DFT results

Task: estimate the PBEsol result for Mg2CdAsP [No. 25] ((3,3) superlattice).
Answer: density 4.360 g/cm³, mean distance to the nearest neighbour 2.640 Å, lattice constant a 3.821 Å, lattice constant b 3.854 Å, lattice constant c 20.71 Å and mean distance from As to its 7 nearest neighbours 2.744 Å

Q: What does PBE+D2 give for a 2D sheet of molybdenum diselenide (double layer, interlayer rotation 180°, Se at the Mo top site)?
A: The electron affinity is 3.97 eV.

Q: What does r²SCAN give for PdPtGeSi [No. 26] ((1,1) superlattice)?
A: The volume is 15.7 Å³/atom.

Q: What does HSE03 give for a sheet of C (remark: doubtful)?
A: The work function is 4.29 eV.

Q: What does PBE give for intermetallic PdAuCu2Sn4 [No. 25] ((2,2) superlattice)?
A: The density is 9.006 g/cm³, the mean distance to the nearest neighbour is 2.710 Å, the lattice constant a is 4.180 Å, the lattice constant b is 10.94 Å, the lattice constant c is 7.300 Å and the mean distance from Au to its 8 nearest neighbours is 2.848 Å.

Q: What does LDA give for a 2D sheet of gallium(II) sulfide (double layer, interlayer rotation 180°, S at the Ga top site)?
A: The ionization energy is 6.12 eV.

Task: estimate the GFN1-xTB (tight binding) result for ordered Si0.5Ge0.5 [No. 51] ((2,2) superlattice).
Answer: volume 23.1 Å³/atom

Q: What does PBE give for WMoS4 [P-6m2]?
A: The hole mass (harmonic mean over directions) is 0.676 m_e.

Task: estimate the SevenNet-l3i5+D3(BJ) (machine-learned potential) result for a 2D sheet of Cd2AsBr.
Answer: formation energy -0.27 eV/atom

Task: estimate the SevenNet-0 (machine-learned potential) result for ordered ThSi0.5Ge0.5Te [No. 123] ((1,1) superlattice).
Answer: volume 27.1 Å³/atom

Task: estimate the LDA result for ordered AlP0.5As0.5 [No. 115].
Answer: hole mass (harmonic mean over directions) 0.285 m_e

Task: estimate the revPBE+D3(BJ) result for a 2D sheet of SnSeTe (parallel-stacked bilayer, Te on top of Sn).
Answer: density of states within about 0.2 eV of the Fermi level 0.386 states/eV per atom and binding energy of the two layers 0.570 J/m²

Task: estimate the PBEsol result for Nb4AlGaC2 [P-6m2] (1 + 1 superlattice) (remark: doubtful: it includes the strain energy of another functional's geometry).
Answer: formation energy -0.60 eV/atom

Q: What does EAM (force field) give for intermetallic FeCoPd [No. 156]?
A: The bulk modulus is 165 GPa.

Task: estimate the AM05 result for Pd3CoSeSTe2 [No. 156] ((1,1) superlattice).
Answer: calculated band gap 0.00 eV

Q: What does r²SCAN give for the lithium copper tantalum oxide LiCuTa2O6 [No. 155] ((1,1) superlattice)?
A: The mean electron effective mass is 0.64 m_e.